First-principles data

Task: estimate the WC result for MgCdGa4O8 [F-43m].
Answer: calculated band gap E_g 2.07 eV

Task: estimate the HSEsol result for tetragonal Na₄BN₂Cl [P4/mmm].
Answer: calculated smallest direct gap 2.092 eV